First-principles data

ωB97M-V//ωB97X-D3(BJ) predicts that gaseous NbF5(CO) (name: carbonylpentafluoroniobium) (remark: not checked against measurements; probably too low, as the hole spreads too widely) has a vertical IP of 14.37 eV.

r²SCAN predicts that heavily indium-doped silicon (Fd-3m, 3.12% of sites substituted, 1.5×10²¹ cm⁻³) (neutral dopants in a periodic supercell, undoped r2SCAN lattice parameters) (remark: the same calculation in HSE06 missed its lab check) has a rigid-band optical mass change on switching on spin-orbit coupling (undoped host at the same hole concentration) of 1 %.